Computed values

## Nb<sub>4</sub>LiNa<sub>3</sub>O<sub>12</sub> (space group C2), (001) plane strained biaxially by -0.75%
r²SCAN results
d<sub>max</sub> from O to its first coordination shell: 2.284 Å
lattice strain Δd/d<sub>0</sub> of the (001) planes: 0.245 %

## RbKH<sub>2</sub> (space group P4/mmm)
GGA-PBEsol results
hole effective mass m<sub>h</sub>* harmonically averaged over directions: 0.437 m₀
Hill-averaged shear modulus G<sub>H</sub>: 11.71 GPa
Young's modulus E in the Hill approximation: 28.36 GPa
elastic stiffness coefficient c<sub>11</sub>: 54.99 GPa
elastic stiffness coefficient c<sub>12</sub>: -3.25 GPa

## Ba2ZrTiO6 (space group Fm-3m)
HSE results
computed minimum direct band gap: 3.804 eV

## Ni8GeSi7 (space group Pm), -3% biaxial strain in the (100) plane
SevenNet-0 (machine-learned potential) results
E<sub>strained</sub> − E<sub>unstrained</sub>: 7.853 meV atom⁻¹
mean in-plane normal stress in the tension-positive convention: -3.357 GPa

## Ga<sub>4</sub>PAsSb<sub>2</sub> (space group Cm), (001) plane strained biaxially by +0.8%
GGA-PBEsol results
volume per atom: 25.0 Å³/atom

## GeSi<sub>2</sub>N<sub>4</sub> (space group Pm)
HSE06+D3(BJ) results
computed energy gap: 5.38 eV

## CaSnHf2O6 (space group P4/mmm)
HSE06@PBE results
computed energy gap: 4.00 eV

## GeSiO<sub>4</sub> (space group Cmmm), under uniaxial strain of -2% in the [100] direction
GW (G0W0@PBE) results
computed minimum direct band gap: 5.187 eV

## GaHgSSe (space group P-6m2)
rVV10 results
remark: without LO-TO splitting
highest-frequency Γ mode without LO–TO splitting: 252 cm-1

## Co<sub>3</sub>PdGe<sub>2</sub>Si<sub>2</sub> (space group Pm)
GGA-PBE results
electronic density of states near the Fermi level (within about 0.2 eV): 0.401 states/eV per atom

## ZnSnO<sub>2</sub> (space group P2<sub>1</sub>/m)
PBE+D3(BJ) results
remark: without LO-TO splitting
highest-frequency Γ mode without LO–TO splitting: 567 cm-1

## WSiC<sub>2</sub> (space group P6<sub>3</sub>mc), (10-10) plane strained biaxially by -3.6%
GGA-PBE results
computed energy gap: 0.00 eV

## CuRh (space group Cmmm), 6 GPa
r²SCAN results
electronic density of states near the Fermi level (within about 0.2 eV): 1.164 states/eV per atom
average v<sub>F</sub>: 3.732 10⁵ m/s

## SnZnCdO<sub>4</sub> (space group Pmma)
GGA-PBE results
volume per atom: 13.3 Å³/atom

## low quartz (silicon dioxide), (0001) plane strained biaxially by +2.4%
r²SCAN results
average electron effective mass: 0.51 m₀
measured: SiO2 (amorphous): electron mass 0.5 m_e (film, tunnelling effective mass, thermally grown thin oxide, Fowler-Nordheim tunnelling)

## Sr2HfTiO6 (space group P4/mmm), -3% uniaxial strain along [100]
GGA-PBEsol results
E<sub>strained</sub> − E<sub>unstrained</sub>: 10.02 meV atom⁻¹
tension-positive uniaxial stress: -8.216 GPa

## Cd<sub>2</sub>SeTe (space group P-4m2)
SCAN results
remark: doubtful: it includes the strain energy of another functional's geometry
formation energy from the elements: -0.57 eV per atom

## gold (space group Fm-3m)
GGA-PBEsol results
remark: doubtful
bulk modulus K: 176 GPa
measured: bulk modulus 180 GPa (fcc)

## SnSi<sub>2</sub>C<sub>3</sub> (space group Cmc2<sub>1</sub>)
PET-OMAD-S (machine-learned potential) results
bulk modulus K: 184 GPa

## SnLi<sub>4</sub>O<sub>4</sub> (space group I4/m)
PET-OMAD-S (machine-learned potential) results
remark: without LO-TO splitting
highest-frequency Γ mode without LO–TO splitting: 619 cm-1

## SnBaS<sub>2</sub> (space group P2<sub>1</sub>/c)
HSE06@PBE results
computed minimum direct band gap: 2.484 eV
measured: band gap 2.4 eV (monoclinic)

## Al6P5As (space group P-4m2)
DFT-LDA results
hole effective mass m<sub>h</sub>* harmonically averaged over directions: 0.335 m₀

## GaBN<sub>2</sub> (space group P3m1)
GGA-PBEsol results
average electron effective mass: 0.38 m₀

## HfMoSe₂Te₂, nanosheet
WC results
electronic density of states near the Fermi level (within about 0.2 eV): 0.581 states/eV per atom

## Si<sub>5</sub>C<sub>3</sub>Ge<sub>2</sub> (space group I-4m2)
GGA-PBEsol results
a-axis lattice constant: 3.313 Å
unit-cell edge length c: 25.11 Å
crystal density: 3.877 g cm⁻³
average nearest-neighbor distance: 2.014 Å
shortest Ge–X distance (X in the first shell): 2.320 Å
d<sub>max</sub> from Ge to its first coordination shell: 2.323 Å

## silicon ditelluride (space group Ibam)
PBE0 results
remark: doubtful: the step to a band edge, which was taken from another method's bands, may not hold here
computed energy gap: 0.92 eV

## NaBiTi2O6 (space group P4mm), +1.5% biaxial strain in the (001) plane
PW91 results
remark: doubtful
hole effective mass m<sub>h</sub>* harmonically averaged over directions: 1.581 m₀

## TiVO4 (space group Pmmm), -1.5% biaxial strain in the (001) plane
GGA-PBEsol results
electronic density of states near the Fermi level (within about 0.4 eV): 0.382 states/eV per atom
spin polarization around the Fermi energy: 84.32 %
maximum local spin moment: 0.816 μB

## CsB<sub>2</sub>C<sub>6</sub> (space group Amm2), under uniaxial strain of -0.8% in the [010] direction
GGA-PBE results
volume per atom: 15.6 Å³/atom

## Ga5PSb4 (space group P4/mmm)
r²SCAN results
volume per atom: 21.7 Å³/atom

## AlAuLu (space group F-43m)
r²SCAN results
remark: without LO-TO splitting
highest-frequency Γ mode without LO–TO splitting: 204 cm-1

## PbBi<sub>2</sub>Ba (space group P4/mmm)
BLYP results
formation energy from the elements: -0.48 eV per atom